First-principles data

Task: estimate the vdW-DF-C09 result for a CaMgSi(11-20) slab [P-6m2] (11.4-Å-thick slab).
Answer: vacuum work function 3.34 eV

Q: What does DFT-LDA give for a NiAs-type TeZr(11-20) slab (7.4-Å-thick slab)?
A: The vacuum work function is 3.82 eV.

Task: estimate the RPBE result for InPt4Sb [C2/m].
Answer: DOS within ~0.2 eV of E_F 0.393 states/eV per atom

Q: What does LAK give for Co2O5Sr2 [P4/mmm] (remark: doubtful)?
A: The DOS within ~0.4 eV of E_F is 0.296 states/eV per atom and the spin polarization around the Fermi energy is -83.54 %.

Q: What does AM05 give for substitutional silver on the copper site in CuFPSn [P4/mmm] (with 25% silver)?
A: The DOS within ~0.4 eV of E_F is 0.156 states/eV per atom.

Q: What does rSCAN give for substitutional phosphorus on the silicon site (site 1 of 7) in Si7Sn [P3m1] (site fraction 1/28) (remark: doubtful: it includes the strain energy of another functional's geometry)?
A: The energy of substitution is 0.27 eV.

Task: estimate the DFT (PBE) result for a Fe3Sn(0001) slab [P6_3/mmc] (6.4-Å-thick slab).
Answer: vacuum work function 4.57 eV

Q: What does DFT (r2SCAN) give for a FK(001) slab [Fm-3m] (8.1-Å-thick slab) (remark: doubtful: it includes the strain energy of another functional's geometry)?
A: The surface energy σ is 0.24 J/m^2.